Calculated properties

tetragonal FeNi<sub>2</sub>Cu in P4/mmm, #123 / r2SCAN / D(E<sub>F</sub>) 0.60 per eV per atom
monoclinic BaAu<sub>2</sub>In<sub>3</sub> in C2/m, #12 / r2SCAN / D(E<sub>F</sub>) 0.37 per eV per atom
B2 TiRh in Pm-3m, #221 / r2SCAN / D(E<sub>F</sub>) 1.38 per eV per atom
monoclinic Ni<sub>2</sub>GeS<sub>3</sub> in Cc, #9 / r2SCAN / D(E<sub>F</sub>) 0.62 per eV per atom
Y4RuPt3 in P4/mmm / r2SCAN / D(E<sub>F</sub>) 0.41 per eV per atom
orthorhombic Pd<sub>5</sub>PtZn<sub>6</sub> in Immm, #71 / r2SCAN / D(E<sub>F</sub>) 0.30 per eV per atom
orthorhombic Sr<sub>6</sub>AgZn<sub>5</sub> in Cmmm, #65 / r2SCAN / D(E<sub>F</sub>) 0.66 per eV per atom
tetragonal Mg<sub>4</sub>Au in I4/m, #87 / r2SCAN / D(E<sub>F</sub>) 0.33 per eV per atom
cubic MgCoRhSi in F-43m, #216 / r2SCAN / D(E<sub>F</sub>) 0.26 per eV per atom
trigonal CrFe<sub>7</sub>Al<sub>4</sub> in P-3m1, #164 / r2SCAN / D(E<sub>F</sub>) 0.50 per eV per atom
orthorhombic VPd<sub>6</sub>Cu<sub>5</sub> in Cmmm, #65 / r2SCAN / D(E<sub>F</sub>) 0.46 per eV per atom
orthorhombic VIr in Cmcm, #63 / r2SCAN / D(E<sub>F</sub>) 0.34 per eV per atom
orthorhombic BaYPdSe<sub>3</sub> in Pnma, #62 / r²SCAN+rVV10 / D(E<sub>F</sub>) 0.20 per eV per atom
hexagonal ZrZnIn in P6<sub>3</sub>/mmc, #194 / r2SCAN / D(E<sub>F</sub>) 0.33 per eV per atom
Mg2TiRh3 in Cmmm / r2SCAN / D(E<sub>F</sub>) 0.32 per eV per atom
tetragonal TaNi<sub>4</sub>Zn<sub>5</sub> in P4/mmm, #123 / r2SCAN / D(E<sub>F</sub>) 0.49 per eV per atom